Calculated properties

Formula & Symmetry & System & Theory & Remark & Highest phonon wavenumber at q = 0 (without LO–TO splitting) [cm^-1] \\
\hline
rhombohedral Ge2SeTe & R3m & +3% axial strain along [1-100] at fixed cross-section & rVV10 & without LO-TO splitting & 192 \\